{"compound": "HfCp2N adsorbed on Hf/N-terminated HfN(100)", "method": "rev-vdW-DF2", "remark": "an adsorbate's ring lies on the surface, and has nearly left its metal", "shortest adsorbate-to-substrate Hf–N bond distance [Å]": 2.24, "shortest hafnium-hafnium bond from adsorbate to surface [Å]": 3.02, "shortest adsorbate-to-substrate C–Hf bond distance [Å]": 2.39, "shortest adsorbate-to-substrate N–Hf bond distance [Å]": 1.99, "longest Hf–C bond in the adsorbed species [Å]": 2.65, "maximum C-C bond length within the adsorbate [Å]": 1.49}